Task: estimate the r²SCAN result for Au$_{2}$SbSe (No. 8).
Answer: wavelength at the reflectance minimum 670 nm and R at the reflectance dip 42 %

Q: What does r²SCAN give for DyCr$_{4}$Al$_{8}$ (No. 139)?
A: The ⟨V$_{Bader}$⟩(Dy) is 17.4 Å^3, the ⟨V$_{Bader}$⟩(Cr) is 16.7 Å^3 and the ⟨V$_{Bader}$⟩(Al) is 15.8 Å^3.

Q: What does r2SCAN+rVV10 give for C$_{10}$H$_{14}$NO$_{5}$P (No. 4)?
A: The ⟨V$_{Bader}$⟩(C) is 10.0 Å^3, the ⟨V$_{Bader}$⟩(H) is 5.5 Å^3, the ⟨V$_{Bader}$⟩(P) is 3.6 Å^3, the ⟨V$_{Bader}$⟩(O) is 17.2 Å^3 and the ⟨V$_{Bader}$⟩(N) is 12.5 Å^3.

Q: What does r²SCAN give for MgCd$_{3}$O$_{4}$ (No. 65)?
A: The Mg-site V$_{zz}$ is 0.41 ×10²¹ V/m², the η$_{Q}$(Mg) is 0.60, the magnitude of e²qQ/h at the Mg site is 1.96 MHz and the highest nuclear quadrupole resonance frequency of magnesium is 0.555 MHz.

Task: estimate the r2SCAN+rVV10 result for Nb$_{2}$Se$_{3}$S (No. 156).
Answer: E$_{f}$ -1.1 eV atom⁻¹

Task: estimate the r2SCAN+rVV10 result for Fr3Te2Se2 (P-1).
Answer: 5s orbital population per Te atom (occupied states) 1.9, tellurium 5s band centre (filled states only, Fermi level at zero) -10.63 eV, 5p orbital population per Te atom (occupied states) 4.5, tellurium 5p band centre (filled states only, Fermi level at zero) -1.99 eV, 4p orbital population per Se atom (occupied states) 4.7 and selenium 4p band centre (filled states only, Fermi level at zero) -1.88 eV

Task: estimate the r²SCAN result for B₂Ni₂Sm (C2/c).
Answer: cell volume per atom 12 Å³/atom

Q: What does HSE give for MgMnInCl$_{5}$ (No. 15)?
A: The calculated smallest valence-to-conduction band separation at the same k-point is 4.31 eV.

Task: estimate the r²SCAN result for BaMg$_{6}$Zn$_{2}$ (No. 123).
Answer: magnitude of e²qQ/h at the Zn site 1.95 MHz and highest nuclear quadrupole resonance frequency of zinc 0.585 MHz

Q: What does r2SCAN+rVV10 shifted to the HSE06 gap give for MgHgSe2 (Cm)?
A: The 589 nm refractive index along an indicatrix axis inclined at 27° to a is 2.79, the n (λ = 589 nm, E at 37° to c) is 2.83 and the n (E ∥ b, λ = 589 nm) is 2.86.

Task: estimate the HSE result for C$_{2}$H$_{8}$Cl$_{3}$MnN (No. 14).
Answer: calculated smallest valence-to-conduction band separation at the same k-point 5.58 eV

Task: estimate the r²SCAN result for TiV$_{14}$Cr (No. 65).
Answer: ⟨V$_{Bader}$⟩(Ti) 11.3 Å^3, ⟨V$_{Bader}$⟩(V) 13.5 Å^3 and ⟨V$_{Bader}$⟩(Cr) 15.8 Å^3

Q: What does r²SCAN give for Sm2Co3Ga9 (Cmcm)?
A: The ⟨V$_{Bader}$⟩(Sm) is 17.6 Å^3, the ⟨V$_{Bader}$⟩(Co) is 14.3 Å^3 and the ⟨V$_{Bader}$⟩(Ga) is 15.8 Å^3.

Q: What does r²SCAN give for ScCr$_{2}$C$_{2}$ (No. 70)?
A: The 3d orbital population per Sc atom (occupied states) is 1.8, the scandium 3d band centre (filled states only, Fermi level at zero) is -2.77 eV, the 3d orbital population per Cr atom (occupied states) is 5.1, the chromium 3d band centre (filled states only, Fermi level at zero) is -2.85 eV, the 2p orbital population per C atom (occupied states) is 3.3 and the carbon 2p band centre (filled states only, Fermi level at zero) is -4.29 eV.

Task: estimate the r²SCAN result for Ca3Ga2P4 (Pnnm).
Answer: B/G ratio 1.47, longitudinal acoustic velocity 5.83 km/s, transverse sound velocity 3.49 km/s, average sound velocity 3.86 km/s, Debye characteristic temperature 410 K and κ$_{min}$ 0.91 W m-1 K-1

Task: estimate the r²SCAN result for YTa3O9 (Pnma).
Answer: electron effective mass along b 0.58 m_0, m$_{e}$* along c 3.1 m_0 and m$_{e}$* along a 8.8 m_0